At the rev-vdW-DF2//r2SCAN+rVV10 level, the etch reaction ZnCl2(s) + 2 Htfac(g) → Zn(tfac)2(g) + 2 HCl(g) (tfac = trifluoroacetylacetonate) of bulk ZnCl2 (Pna21) (remark: only r2SCAN+rVV10 has a lab check's verdict) shows a ΔE<sub>rxn</sub> per atom removed (overall reaction) of 1.67 eV.
At the DFT (r2SCAN) level, N_O in amorphous Ga-Zn oxide (Ga:Zn = 2:1) (on a threefold-coordinated O site with Ga (1.82, 1.95 Å) and Zn (1.98 Å) neighbors in the pristine host) (remark: a learned potential made the glass; not checked against measurements, and a related check on crystals missed; a single hole may be bound too weakly; one site in one model) shows an effective electron correlation energy (U) of 0.44 eV.
At the RPBE//r2SCAN+rVV10 level, the reaction Cl(g) → Cl(surface) on Cl-covered Si(111) at 11.7 Cl atoms/nm², starting from the clean (2×2) reconstruction with adatoms and rest atoms (surface unit cell of 1.53 nm²) (remark: r2SCAN+rVV10 missed its lab check on metals; a rebuilt layer, which a real surface needn't reach) shows a mean differential reaction energy over the range from zero to this coverage of -3.15 eV.
At the DD-r2SCAN level, C<sub>Al</sub> in α-Al<sub>2</sub>O<sub>3</sub> (spin state with total moment 1 μB for defect charge 0 and 0 μB for defect charge -1) (remark: it has rearranged away from the named sites; such barriers missed their lab check, and real ones can be far lower) shows a classical electron trapping barrier from configuration-coordinate potential energy curves, defect charge 0 before capture of 0.19 eV, a Marcus-theory energy barrier to electron capture, initial charge 0 of 0.09 eV, a classical hole capture barrier at charge -1 from the configuration coordinate diagram of 1.82 eV and a non-radiative hole-capture barrier by Marcus theory, starting from charge state -1 of 0.98 eV.
At the DFT (PBEsol) level, the band of the bend of OH bonded to Si (the higher in wavenumber of 2 such; one mode per cell) at the reacting site before the step Zn-O-H* + HfCl4 → Zn-O-HfCl3* + HCl (earlier: ZnMe2 binds at O-H and loses Me as CH4, then H2O replaces the grafted group's Me with OH, releasing CH4) on α-cristobalite SiO2(101) with 4.9 single silanols per nm² (1.6 nm² cell) (remark: not checked against measurements; rough, from few k-points) shows an I<sub>IR</sub> per cell (in-plane, x + y) of 54 km/mol.
At the RPBE level, a single Si adatom on Ni(100) shows an energy change on exchange with a surface atom of 0.040 eV.
According to HSE06 on r2SCAN geometries, an O atom (bonded to 2 In and 2 Zn; 3.01 Å from the defect) at an O vacancy (charge 0; the missing O was bonded to 1 In, 1 Ga and 2 Zn; nearest metals Ga at 1.6 Å, Zn at 1.7 Å, In at 2.1 Å, Zn at 2.6 Å and Ga at 3.3 Å) in amorphous 1:1:4 indium-gallium-zinc oxide (remark: such values missed their lab check; a learned potential made the glass) has an electric quadrupole coupling constant C_Q of the O-17 nucleus of -2.50 MHz.
According to HSE06 on r2SCAN geometries, an O atom (bonded to 2 In, 1 Ga and 1 Zn at 1.86 to 2.38 Å) in amorphous 1:2:1 indium-gallium-zinc oxide (quenched sample no. 6, free of defects) (remark: such values missed their lab check; a learned potential made the glass) has an electric quadrupole coupling constant C_Q of the O-17 nucleus of -3.70 MHz.
At the r2SCAN on HSE06 geometries level, a Sc<sub>Al</sub>-Li<sub>Al</sub> pair in AlN (net charge +1, electron spin 3/2, roughly Cs local symmetry) shows a total net spin on aluminum atoms of 0.00 electrons, a total net spin on lithium atoms of 0.11 electrons, a total net spin on nitrogen atoms of 2.89 electrons and a total net spin on scandium atoms of 0.00 electrons.
According to ωB97M-V/SMD//B3LYP-D4, the Sn(CH<sub>3</sub>)<sub>2</sub>(OH)-OSn(OH)<sub>2</sub>CH<sub>3</sub> cluster (model of a Sn-oxo resist) undergoing Sn-O bond cleavage by OH⁻ in aqueous solution (hydrolytic pathway, 1 M etchant, 3 added explicit waters) (remark: this method missed its lab check; no saddle was found, so a constrained structure stands in for it; includes the metal's uptake of water; the metal may hold too few waters; forms with a further bridge, which can be much lower, were left out) has a Gibbs free energy of activation for Sn–O bond cleavage at 25 °C relative to the separated reactants of -17.3 kJ/mol.
According to ωB97M-V//ωB97X-D3(BJ), the MoCl<sub>4</sub>(NiPr<sub>2</sub>) + Cl channel of gas-phase MoCl<sub>5</sub>(NiPr<sub>2</sub>) dissociation (remark: not checked against measurements; spin-contaminated) has a bond dissociation energy D_0 of 0.89 eV.
At the HSE06 on r2SCAN geometries level, an O atom (bonded to 1 In, 1 Ga and 1 Zn at 1.81 to 2.08 Å) in amorphous In-Ga-Zn oxide (In:Ga:Zn = 3:1:1) (defect-free, quenched sample 6) (remark: such values missed their lab check; a learned potential made the glass) shows an electric quadrupole coupling constant C_Q of the O-17 nucleus of 4.85 MHz.
According to rev-vdW-DF2, MoO2(acac)2 adsorbed on Mo(321) precovered with 1.2 acac per nm² (1.67 nm² cell, acac: acetylacetonate) (remark: this method missed its lab check on clean surfaces) has an adsorbate binding energy (negative = attractive) of -6.17 eV.
At the r2SCAN on HSE06 geometries level, Ag<sub>C</sub> in diamond (C) (charge -2, spin 1/2, about Cs symmetry, nucleus: C with 4 C at 1.52 to 1.55 Å, 5.34 Å from the atom with the most spin, mean of 2 alike) (remark: in a test radical the isotropic part was over 25% off the all-electron value) shows an isotropic ¹³C hyperfine coupling constant of 22.0 MHz and a ¹³C anisotropic hyperfine parameter b (A∥ = a + 2b) of 1.73 MHz.
At the r2SCAN-D4//ωB97X-D3(BJ) level, the reactant complex of the gas-phase abstraction Cu(Me-amd) + Cl → Cu(CH3NC(CH3)NCH2) + HCl (doublet; Me-amd: N,N'-dimethylacetamidinate) (remark: not checked against measurements) shows a ΔH(298 K) relative to separated reactants of -376.8 kJ/mol.
According to r2SCAN+rVV10, the ligand transfer F* + MoO2Cl2 → Cl* + MoO2FCl, which hands Cl to a top Zn atom (originally bonded to 4 F and 1 O) on fluorinated wurtzite ZnO(10-10) with 11.9 F/nm² (surface unit cell of 1.34 nm²) (remark: other bonds change too; the surface is metastable, as it has a lower form) has a product-state length of the new Cl-Zn bond of 2.29 angstrom.